F6Tl2Zr (P-3m1, #164), under biaxial strain of +2% in the (0001) plane by TASK => calculated E_g (direct) 7.321 eV
CoNi2Pt (P4/mmm, #123) by EAM (force field) => volume per atom 11.6 A^3/atom